Simulation summary

compound; symmetry; theory; net moment [μB per atom]
CuAgF₃; I4/mmm; DFT (r2SCAN); 0.00
Ag3HfBr2F6; C2/m; DFT (r2SCAN); 0.08
VNbO₄; C2/c; r2SCAN+U; 0.00
MoK₃O₄; Pmn2₁; r2SCAN+U; 0.12
GaRhV; P6̄2m; DFT (r2SCAN); 0.00
RbTl2VI6; R3; r2SCAN+U+rVV10; 0.20
Cu₃EuBa₂O₇; Pmmm; DFT (r2SCAN); 0.00
Ca₄GeSb; C2/c; DFT (r2SCAN); 0.05